Computed values

The (010) surface plane of orthorhombic Cu4Te5S [Pmmn, #59] was studied in r²SCAN, where its WF equals 4.66 eV.
Within r²SCAN, the (111) surface plane of orthorhombic Nd2Rh4Sn3 [Cmce, #64] is found to have a WF of 3.35 eV.
Within r²SCAN, the (10-4) surface of Sc6Co2H [P21/c] (no spin) is found to have a WF of 3.52 eV.
The (114) surface plane of tetragonal Pt2Ge [I4/mmm, #139] was studied in r²SCAN, where its WF equals 5.06 eV.
The (310) surface plane of tetragonal Zr4Ru [I4/m, #87] was studied in r²SCAN, where its WF equals 4.19 eV.
The (0001) surface plane of hexagonal Y5Si3H [P6_3/mcm, #193] was studied in r²SCAN, where its WF equals 2.63 eV.
The (11-20) surface plane of trigonal Ni2GaAl2 [P-3m1, #164] (spin-unpolarized) was studied in GGA-PBEsol, where its WF equals 4.80 eV.
The (331) surface plane of cubic Nb2Ru6B [Fm-3m, #225] was studied in r²SCAN, where its WF equals 4.45 eV.
Within r²SCAN, the (112) surface plane of orthorhombic Zr12Tl3Sn [Pmmm, #47] is found to have a WF of 3.62 eV.
Within r²SCAN, the (151) surface plane of orthorhombic NbMoB [Cmcm, #63] is found to have a WF of 3.85 eV.
Within r²SCAN, the (001) surface plane of monoclinic Sc2V3Si4 [P2_1/c, #14] is found to have a WF of 3.75 eV.
Within GGA-PBEsol, the (10-10) surface plane of hexagonal Zr2AlN [P6_3/mmc, #194] is found to have a WF of 3.72 eV.
The (210) surface of NbAl2 [Pnma] was studied in r²SCAN, where its WF equals 4.50 eV.
Within r²SCAN, the (023) surface plane of monoclinic LiTi3O6 [C2/c, #15] is found to have a WF of 3.14 eV.
The (31-1) surface of LiCaZn [C2/m] was studied in r²SCAN, where its WF equals 2.92 eV.
Within r²SCAN, the (001) surface plane of orthorhombic KPd2Pb [Pmmn, #59] is found to have a WF of 2.26 eV.